Simulation summary

## N on O's site near the interface of monoclinic HfO2(001) on amorphous SiO2, 0.5 Å into the monoclinic HfO2 from interface 2, at a site bonded to 2 Hf + 1 Si
HISS results
remark: one site in one model; involves a charge at which the stack's own anions bond to each other; the same calculation in HSE06 missed its lab check
E_t − E_V (+2/+1, m-HfO2): 1.52 eV
E_t − E_V (+1/0, m-HfO2): 1.39 eV

## InGaZnO4 (#10), substitutional Li on the Zn site next to substitutional Sn on the In site (Li_{Zn}–Sn_{In}), with its cations ordered, on the In site with 6 O neighbours at a mean 2.19 Å, net spin 2 μB at charge +2 and 1 μB at charge +1
HISS results
remark: the pair isn't bound at some charges; such values missed their lab check
vertical PL energy, conduction band electron captured by the defect at q = +2: 2.17 eV
vertical optical transition energy for hole ionization at q = +2: 1.87 eV

## hydroxylated α-Al2O3(0001) (15.3 bridging OH/nm²), ordered monolayer of the aminosilane C10H12F5NSi (O-H* + R-SiMe2(NMe2) → O-SiMe2R* + HNMe2, R = pentafluorophenyl), 2.04 molecules per nm², 2 per cell
r²SCAN+rVV10 on rev-vdW-DF2 geometries results
remark: not checked against measurements
reaction energy per molecule relative to the uncoated surface and gas-phase molecules (negative = favorable): -0.65 eV

## amorphous In-Ga-Zn oxide (In:Ga:Zn = 1:4:1), Ga atom (bonded to 6 O at 1.91 to 2.26 Å), defect-free, quenched sample 4
HSE06 on r²SCAN geometries results
remark: such values missed their lab check; a learned potential made the glass
⁷¹Ga QCC (C_Q): 17.0 MHz

## hydroxylated m-HfO2(001) at a bridging OH coverage of 7.6 nm⁻², O atom (bonded to H and C; donating an H bond to O) of intact adsorbed HCOOH, coverage 0.95 per nm²
HSE06 ΔSCF on r²SCAN+rVV10 geometries results
remark: its lab check passed, but had no case like this; at best metastable, as a reacted form is lower
binding energy E_b of the oxygen 1s level with respect to the vacuum level of the surface without adsorbates (calibrated to one measured line): 539.16 eV
binding energy offset of the oxygen 1s photoemission peak from the substrate's own peak: 3.85 eV

## amorphous indium gallium zinc oxide with an atomic ratio of In:Ga:Zn = 5:1:3, Zn atom (bonded to 4 O at 1.94 to 2.06 Å), defect-free, quenched sample 6
HSE06 on r²SCAN geometries results
remark: such values missed their lab check; a learned potential made the glass
C_Q(⁶⁷Zn): 20.1 MHz

## SiH3(NMe2) adsorbed on InP(100)-(2×2), ending in P dimers with one H each, coverage 0.72 per nm², intact
r²SCAN+rVV10 results
deformation energy of the substrate: 0.00 eV
E(adsorbate in adsorbed geometry) − E(relaxed free adsorbate): 0.01 eV
adsorbate-surface interaction energy relative to the deformed fragments: -0.52 eV
E_ads,nl (nonlocal dispersion part of the adsorption energy): -0.31 eV

## gaseous GaBr3(OMe2), name: tribromo(dimethyl ether)gallium
binary-encounter-Bethe (BEB) theory on G0W0 levels//ωB97X-D3(BJ) results
remark: not checked against measurements
electron-impact TICS at 100 eV: 22.0 Å²
electron-impact TICS at 200 eV: 17.2 Å²
electron-impact TICS at 500 eV: 10.2 Å²
electron-impact TICS at 1000 eV: 6.21 Å²

## the reaction CoH(PF3)4* → Co(PF3)4* + H* on Co/Si-terminated CoSi(100) precovered with 6.4 Cl per nm², 1.56 nm² cell
harmonic transition-state theory on rev-vdW-DF2 results
remark: this method missed its lab check on clean surfaces' barriers; may be too fast, as any rise to the separated fragments isn't counted
log10 k_fwd (s⁻¹) at 200 °C: -1.0
log10 k_fwd (s⁻¹) at 300 °C: 1.2
log10 k_fwd (s⁻¹) at 400 °C: 2.7
log₁₀ of the reaction probability per gas-surface collision at 300 °C, without blocking by the layer: -12.6

## tungsten substituted for silicon at the (101) twin boundary in MnP-structured NiSi, one solute atom per 1.01 nm²
RPBE results
remark: not checked against measurements; the fracture surfaces are metastable; may depend strongly on the coverage
effect of solute on work of separation, per solute atom, Rice-Wang (positive = cohesion-enhancing, negative = embrittling), ground-state solute site on either fracture surface: 0.11 eV

## amorphous indium gallium zinc oxide with an atomic ratio of In:Ga:Zn = 2:1:3, O atom (bonded to 1 In, 1 Ga and 1 Zn; 3.25 Å from the defect) at interstitial H (charge -1; as H on metal; nearest metals Zn at 1.6 Å, In at 1.9 Å, Zn at 2.4 Å, Zn at 2.5 Å and Ga at 2.9 Å)
LAK on r²SCAN geometries results
remark: such values missed their lab check; a learned potential made the glass; usually not the lowest form at this charge
C_Q(¹⁷O): 4.97 MHz

## vacuum-separated ZrO2 (101) slab containing 6 cation planes and constructed from the tetragonal structure (space group P42/nmc), indexed on a 3.6 × 3.6 × 5.2 Å cell, with 2 H2O taken up on each face, doped with 1 Si for Zr per 45 Å² cell, dopants in the second cation layer
LDA on r²SCAN+rVV10 geometries results
remark: not checked against measurements
dissolution energy of SiO2 (α-cristobalite) with formation of monoclinic ZrO2: -0.010 eV per Si

## PdSi (#62), freestanding [001]-oriented nanowire, 0.86 nm in diameter,, 24 atoms per repeat, as Pd12Si12
DFT (r2SCAN) results
fraction of bulk bonds broken in the ideal cut (bond cutoff 2.93 Å): 30 %
proportion of under-coordinated atoms in the unrelaxed, as-cut geometry: 79 %

## a-In-Ga-O (cation ratio In:Ga = 1:5), O atom (bonded to 3 Ga; 2.48 Å from the defect) at an O vacancy holding two H (charge 0; as two H on metals; the missing O was bonded to 1 In and 2 Ga; nearest metals Ga at 1.6 Å, Ga at 2.1 Å, In at 2.4 Å, Ga at 3.2 Å and Ga at 3.6 Å)
LAK on r²SCAN geometries results
remark: such values missed their lab check; a learned potential made the glass
C_Q(¹⁷O): 5.35 MHz

## Ni(iPr-dad)2 adsorbed on Al/Ni-terminated NiAl(110) precovered with 4.9 C2H5 per nm², 1.64 nm² cell, iPr-dad: 1,4-diisopropyl-1,4-diazabutadiene
rev-vdW-DF2 results
net atoms-in-molecules (AIM) charge of the adsorbate: 0.11 e
change in work function due to adsorption: -0.41 eV
highest-frequency harmonic mode of the adsorbate: 3110 cm^-1

## silanol-terminated SiO2 (α-cristobalite, (101) face) with 4.9 single ≡Si–OH sites per nm², O atom (bonded to W; one of 2 alike) of intact adsorbed WO2Cl2, coverage 0.61 per nm²
r²SCAN ΔSCF on r²SCAN+rVV10 geometries results
remark: not checked against measurements
O 1s binding energy minus that of O bonded to W in gaseous WO2Cl2: -0.84 eV
initial-state term of ΔE_B(O 1s) relative to O attached to W in WO2Cl2 gas: -0.04 eV
core-hole screening part of the O 1s CLS relative to O bonded to W in an isolated WO2Cl2 molecule: -0.80 eV

## hexagonal La2O3, substitutional Si on the La site next to the H interstitial (Si_{La}–H_{i}), charge 0, atom: Si with 4 O at 1.65 to 1.68 Å, part of the defect
r²SCAN ΔSCF results
remark: such values missed their lab check; the frozen core may make Si's shifts 10 to 20% too large
Si 2p binding energy minus that of silicon substituting for lanthanum in charge state +1: -0.05 eV
Si 2p initial-state CLS vs. Si_La (q = +1): -0.04 eV
final-state relaxation contribution to the Si 2p BE shift (reference: Si on the La sublattice at charge +1): -0.01 eV

## polar orthorhombic (Pca21) HfO2 with Sc on 12.5% of the cation sites and compensating vacancies on 3.12% of the O sites, (111) film at 0% biaxial strain, one quasi-random Hf28Sc4O62 cell, uniform polarization reversal with oxygen crossing the cation planes, through Pbcm
r²SCAN+rVV10 results
remark: this method missed its lab check; real films switch at far lower fields
intrinsic coercive field from max. dE/dP along the path, forward switching: 15.6 MV/cm
E_c (intrinsic, max. path slope, backward): 15.8 MV/cm

## monoclinic ZrO2 (P21/c), vanadium (V, which isn't a vacancy) on Zr's site, charge 0, spin 1/2, about C1 symmetry, nucleus: Zr with 7 O at 2.07 to 2.28 Å, 3.31 Å from the atom with the most spin
PBEsol on HSE06 geometries results
remark: hardly checked against measurements for such a metal; the isotropic part lacks core polarization
⁹¹Zr dipolar hyperfine term T (A∥ = a_iso + 2T): -0.93 MHz

## AlN, substitutional Ru on the Al site (Ru_{Al}), charge -1, spin 1, about C3v symmetry, nucleus: Al with 4 N at 1.86 to 1.93 Å, 3.21 Å from the atom with the most spin, mean of 3 alike
PBEsol on HSE06 geometries results
remark: the ground state is unsure; the isotropic part lacks core polarization
²⁷Al isotropic hyperfine coupling constant: 5.72 MHz
²⁷Al dipolar hyperfine coupling b (A_∥ = a_iso + 2b): 0.50 MHz

## a-In-Zn-O (cation ratio In:Zn = 5:1), O atom (of a hydroxyl; neighbours In at 2.10 Å (which has 4 O), In at 2.29 Å (6 O), In at 2.38 Å (6 O); H at 1.002 Å; 1.0 Å from the defect) at interstitial H (charge +1; as a hydroxyl; nearest metals In at 2.5 Å, In at 2.7 Å, In at 2.8 Å, In at 2.8 Å and In at 2.9 Å)
r²SCAN with half a core hole results
remark: such values missed their lab check; a learned potential made the glass
change in oxygen K-edge X-ray absorption onset energy from that of the same atom without the defect: 2.02 eV
shift in the center of gravity of the O K-edge absorption relative to the same atom without the defect: 1.43 eV

## second TS in the aqueous Ta-O bond-breaking reaction between HF and the TaO(OH)2-OTaO(OH)2 cluster model of Ta2O5, 4 further explicit waters, etchant at 1 mol/L, a path on which the metal first binds the new group; at this point: 2 H transfers
B3LYP-D4/C-PCM results
Ta–O_LG distance (LG: leaving group): 2.069 Å
magnitude of the unstable-mode frequency: 538 cm^-1

## amorphous In-Ga-Zn oxide (In:Ga:Zn = 1:2:1), In atom (bonded to 6 O; 2.67 Å from the defect) at interstitial H (charge +1; as a hydroxyl; nearest metals Ga at 2.5 Å, In at 2.7 Å, In at 3.0 Å, Zn at 3.0 Å and Ga at 3.1 Å)
LAK on r²SCAN geometries results
remark: such values missed their lab check, which had only other elements; a learned potential made the glass
¹¹⁵In C_Q: 93 MHz

## gas-phase proton-transfer reaction Zn(C2H5)(OH) + H2O → Zn(OH)2 + C2H6
ωB97M-V//ωB97X-D3(BJ) results
Eckart tunnelling correction κ for the highest-energy TS at 100 °C: 5.2
Eckart tunnelling correction κ for the highest-energy TS at 200 °C: 2.5
Eckart tunnelling correction κ for the highest-energy TS at 300 °C: 1.8
Eckart tunnelling correction κ for the highest-energy TS at 400 °C: 1.5

## single Sn atom adsorbed on clean WC(0001) with W as the outermost layer
r²SCAN+rVV10 results
remark: this method missed its lab check on barriers
hopping barrier along the easiest diffusion direction: 0.179 eV

## Si (Fd-3m), Ta on Si's site at the Frank partial of vacancy type, Burgers vector 1/3⟨111⟩, line along ⟨110⟩, fault plane (111), core structure: 5/7 ring, with every atom fourfold, one defect per 15.4 Å of line
DFT (r2SCAN) results
nearest-neighbor distance of Ta at the dislocation core, charge state 0: 2.46 Å
q_Löwdin(Ta) at the dislocation core, defect charge q = 0: 0.47 e
Hirshfeld μ(Ta), core site, charge state 0: 0.59 μ_B
distance r from the core center, most stable site, charge state 0: 1.5 Å
excess Voronoi volume of its most stable site in the clean dislocation core, for charge state 0: 5.8 %

## amorphous indium gallium zinc oxide with an atomic ratio of In:Ga:Zn = 2:3:1, O atom (bonded to 1 In and 2 Ga; 3.90 Å from the defect) at an O vacancy (charge 0; the missing O was bonded to 3 In; nearest metals In at 1.8 Å, In at 2.0 Å, In at 2.5 Å, Zn at 3.4 Å and Ga at 3.5 Å)
HSE06 on r²SCAN geometries results
remark: such values missed their lab check; a learned potential made the glass
C_Q(¹⁷O): 4.39 MHz

## gaseous Cu(NH3), name: amminecopper
CCSD(T)//ωB97X-D3(BJ) results
remark: not checked against measurements
electron affinity (adiabatic, anion in loosely held pieces): 0.89 eV
vertical detachment energy of the anion (weakly bound fragments): 1.47 eV

## ZrB2 (P6/mmm), C migration by the interstitial mechanism, on the way C takes a site of B and pushes that atom out, at the highest saddle for diffusion in three dimensions, C next to 2 B and 2 Zr
DFT (r2SCAN) results
energy ħω of the lower of the two C modes transverse to the diffusion path (frozen lattice): 77 meV
ħω of C (stiffer of two modes perpendicular to the path, fixed host): 115 meV

## clean MgO(100), Cl atom (in Cl3Ti; bonded to Ti, and to Mg of the surface) of the adsorbed product of the step TiCl4 → TiCl3* + Cl*, coverage 0.71 per nm²
HSE06 ΔSCF on r²SCAN+rVV10 geometries results
remark: its lab check passed, but had no case like this; the product may have lower forms
binding energy E_b of the chlorine 2p3/2 level with respect to the vacuum level of the surface without adsorbates (calibrated to one measured line): 202.51 eV

## NbSi2 (#180), migration of the H interstitial, no tunneling, in the fastest direction, along [001], under 1 bar of H2, as if the solution stayed dilute and no compound formed
r²SCAN+rVV10 + harmonic transition-state theory on rescaled r²SCAN geometries and vibrations results
remark: not checked against measurements
common logarithm of the permeability coefficient in atoms per metre per second at 100 °C: 2.2
common logarithm of the permeability coefficient in atoms per metre per second at 400 °C: 9.9
common logarithm of the permeability coefficient in atoms per metre per second at 800 °C: 13.6

## CH3OH on CO-precovered Ru(0001) (5.9 CO/nm²), 1.02 nm² cell
rev-vdW-DF2 results
shortest interfacial O–Ru bond, adsorbate O to surface Ru: 2.23 Å
intramolecular C–H bond length of the adsorbed species: 1.10 Å
intramolecular C–O bond length of the adsorbed species: 1.45 Å
intramolecular O–H bond length of the adsorbed species: 0.99 Å